(1 1 0)-oriented NaBaHgBi surface in F-43m, no. 216, 14.1 Å film by mBEEF (remark: doubtful: it includes the strain energy of another functional's geometry) → surface energy γ 0.34 J/m^2
ScAsS4 in I-4 by DFT-HSE06 → hole eff. mass (directional harmonic avg.) 1.833 m₀